| formula | space group | case | theory | density of states within about 0.4 eV of the Fermi level [states/eV per atom] |
|---|---|---|---|---|
| gamma-CuTi-type TiAg | - | In_Ag, with 25% indium | LAK | 0.572 |
| Au2In3Sn | R-3m | Cd_Au (next to 5 In and 3 Sn), with 25% cadmium | r2SCAN+rVV10 | 0.343 |